Q: What does LAK on r2SCAN geometries give for a Zn atom (bonded to 4 O; to 5 O without the defect; 3.98 Å from the defect) at an O vacancy holding one H (charge +1; as H on metal; the missing O was bonded to 1 Ga and 2 Zn; nearest metals Ga at 1.7 Å, Zn at 1.8 Å, Zn at 2.4 Å, Zn at 3.3 Å and Zn at 3.4 Å) in low-density amorphous InGaZnO4 (5.53 g/cm³) (remark: such values missed their lab check; a learned potential made the glass; the sign means little, as η is near 1)?
A: The ⁶⁷Zn C_Q is 22.5 MHz.